According to r2SCAN on HSE06 geometries, an interstitial Co atom complexed with substitutional Al in diamond cubic Si (charge 0, spin 1, about C3v symmetry, nucleus: Si with 4 Si at 2.35 to 2.36 Å, 4.58 Å from the atom with the most spin, mean of 3 alike) has a net spin on the atom (in its Voronoi cell) of 0.009 electrons.